I1 Lu1 O1 (space group P4/nmm, no. 129) was studied in r2SCAN+rVV10, where its K/G equals 1.50, its longitudinal sound velocity equals 3.10 km s⁻¹, its transverse speed of sound equals 1.84 km s⁻¹, its average acoustic velocity equals 2.04 km s⁻¹, its TD equals 215 K and its minimum lattice contribution to the thermal conductivity equals 0.47 W m⁻¹ K⁻¹.